Calculated properties

Compound; Symmetry; System; Method; Remark; Result
NiSi; Pnma; S on Si's site; r2SCAN; not checked against measurements; "formation energy relative to that of S's most stable site (extreme Ni-rich limit, where a native defect costs no energy) 0.00 eV; formation energy relative to that of S's most stable site (extreme Si-rich limit, where a native defect costs no energy) 0.48 eV; formation energy relative to that of S's most stable site (chemical potentials midway between their two extremes) 0.00 eV"
Al; Fm-3m, #225; sulfur at an interstitial site (S_i); RPBE; "not checked against measurements; may not be converged with the cell's size"; formation energy relative to that of S's most stable site 0.91 eV